Computed values

Calculations on a bilayer of GaSe-type GaInS2 (S-In-Ga-S from the bottom) on SnS2 in AbC CbbC stacking (sites lettered from the bottom, anions in capitals, strained to a common lattice) with optB86b-vdW (remark: not checked against measurements) yield an energy relative to AbC AccA stacking of 76.42 meV per unit cell, an interlayer spacing between the facing atomic planes of 3.645 Å and an electrostatic potential step (vacuum above minus below) of 364.0 mV.